Computed values

Compound & Symmetry & Case & Method & Computed electronic band gap [eV] \\
\hline
Zr2Ti2S7Se & Cm & at 4 GPa & hybrid DFT (HSE06) & 0.20 \\